According to r2SCAN+rVV10, a Si atom (bonded to 2 F, and to 2 Si of the surface) of intact adsorbed SiF2 on clean (100) surface of silicon with p(2×2) ordering of buckled dimers (surface concentration Γ = 0.85 nm⁻²) has a Si-F bond length (min) of 1.59 angstrom, a longest Si–F bond length of 1.60 angstrom, a shortest bond length Si-Si (to the surface) of 2.39 Å, a longest bond length Si-Si (to the surface) of 2.42 Å and a z coordinate relative to the highest non-hydrogen atom of the slab without adsorbate of 1.2 angstrom.
According to r2SCAN, an O atom (bonded to 4 Zn; 3.92 Å from the defect) at an O vacancy (charge +2; the missing O was bonded to 4 Zn; nearest metals Zn at 2.3 Å, Zn at 2.7 Å, Zn at 2.8 Å, Zn at 3.4 Å and Zn at 3.7 Å) in amorphous Ga-Zn mixed oxide with a molar Ga-to-Zn ratio of 1:5 (remark: such values missed their lab check; a learned potential made the glass) has a C_Q (e²qQ/h) of ¹⁷O of -1.68 MHz and a quadrupolar asymmetry of 0.87.